B20 PtAl (P213), Ga substituting for Al, 12.5% Ga
functional: r²SCAN
DOS within ~0.4 eV of E_F: 0.163 states/eV per atom